Computed values

According to Stillinger-Weber (force field), ordered Cd₀.₈Zn₀.₂S₀.₈Se₀.₂ in R3m has an incompressibility of 64 GPa.
According to MACE-MPA-0 (machine-learned potential), W₃In in Pm3̄n has an incompressibility of 260 GPa.